Simulation summary

With r2SCAN with HSE06 band edges, we obtain for V_In in BaCu₃InS₄ (Ama2) (remark: further charges may be stable) a unpaired electrons (charge -2) of 1 and a unpaired electrons (charge -3) of 0.00.

With r2SCAN+rVV10 with HSE06 band edges, we obtain for interstitial Ag in CsAgO (I4/mmm) a unpaired electrons (charge +1) of 0.00, a unpaired electrons (charge 0) of 1 and a unpaired electrons (charge -1) of 0.00.